r²SCAN run on CrIrO₅ (C2) finished: shear modulus = 94 GPa, Young's modulus = 239 GPa